{"compound": "oxygen interstitial at the TiN(001)/Si(001) interface", "system": "1.35 × 10¹⁴ atoms per square centimeter", "method": "r²SCAN", "remark": "an idealized interface; this method failed its lab check", "barrier height for electrons (ΦB,n) [eV]": 0.53, "SBH for holes [eV]": 0.25}
{"compound": "interface between Mo3Si and Si(001), with segregated Zn", "method": "r²SCAN", "specific interfacial energy [J/m²]": 1.48}
{"compound": "MgF2(100)/Mo(110)", "method": "r²SCAN+rVV10", "remark": "an idealized interface; this method failed its lab check", "frozen-ion inverse interfacial capacitance [m²/F]": 0.5, "added EOT (electronic response only) [angstrom]": 0.2}
{"compound": "Co2FeAl(110)/MgAl2O4(110)", "method": "r²SCAN+rVV10", "remark": "this method failed a lab check: work of separation", "ideal work of separation [J/m²]": 1.34}